Within PBEsol, Pb$_{2}$ScTaO$_{6}$ (No. 25) is found to have a CBM effective mass of 0.32 m0.

Within LDA, RbNa5S6 (Amm2) (-1.5% biaxial strain in the (010) plane) is found to have a directionally averaged hole effective mass (harmonic mean) of 1.348 m0, an E$_{strained}$ − E$_{unstrained}$ of 2.072 meV per atom and an avg. in-plane stress (+ = tension) of -0.833 GPa.